First-principles data

LaRu2(100) [Fd-3m]/GaN(11-20) [P63mc] | r2SCAN+rVV10 (remark: this method failed a lab check: work of separation) | work of separation 2.88 J/m²
Li(110) in contact with Hf-terminated SrHfO3(010) | r2SCAN+rVV10 (remark: this method failed a lab check: a work of adhesion's change between two substrates) | work of separation 1.24 J/m² | work of adhesion (at most twice the metal's surface energy) 1.10 J/m² | contact angle 0 degrees
Ta2Te3(20-1) [C2/m]/La2Si2O7(001) [P21/c] | r2SCAN+rVV10 (remark: this method failed a lab check: work of separation) | work of separation 0.25 J/m²
Ni3Si/4H-SiC(000-1) | r2SCAN | interface energy 1.48 J/m²
PdGe on Cd2SeTe(001) | r2SCAN with HSE06 band edges (remark: this method failed a lab check: a barrier's change between two contacts on one III–V crystal; this method failed a lab check: a barrier's change between two nitrides or other such compounds on Si or Ge) | electron barrier 0.07 eV | hole barrier 1.03 eV
largely disordered Al3Sr–a-Al2O3 interface, with 4.5 O/nm² at the interface | r2SCAN (remark: a learned potential made the glass; this method failed its lab check) | effective work function 3.137 eV
MoO3(100) [Pnma]/PoO2(110) [Fm-3m] heterostructure | r2SCAN+rVV10 with HSE06 band edges | valence offset (film less substrate) -2.41 eV
P4/nmm SrTiN2(001) on F-43m SiGe(110) | r2SCAN+rVV10 | work of separation 0.61 J/m² | shortest distance across 3.19 Å | interface dipole -2.35 eV
AlAs(111)A [F-43m]/La2O2S(0001) [P-3m1] heterostructure | r2SCAN+rVV10 with HSE06 band edges | valence offset (film less substrate) 2.46 eV | conduction offset (film less substrate) 0.35 eV
Ge in place of Si at the interface of TiSi(101) on Si(001), 1.69×10¹⁴ per cm² | HSE06 (remark: an idealized interface; the same calculation in r2SCAN failed its lab check) | energy relative to the main interface site (in place of Si, in the interior of Si) 0.07 eV | energy relative to the main interface site (in place of Si, in the third atomic layer of Si) 0.06 eV | energy relative to the main interface site (in place of Si, in the second atomic layer of Si) 0.04 eV | energy relative to the main interface site (in place of Si, in the first atomic layer of TiSi) 0.00 eV | energy relative to the main interface site (in place of Si, in the interior of TiSi) 0.42 eV
WSi2(110) [I4/mmm]/MgPd(111) [Pm-3m] | r2SCAN+rVV10 | work of separation 3.37 J/m² | shortest distance across 2.39 Å | contact potential -0.15 eV
Mo3Si/AlGaAs2(110) | r2SCAN with HSE06 band edges (remark: this method failed a lab check: a barrier's change between two contacts on one III–V crystal; this method failed a lab check: a barrier's change between two nitrides or other such compounds on Si or Ge) | electron barrier 0.85 eV | hole barrier 0.89 eV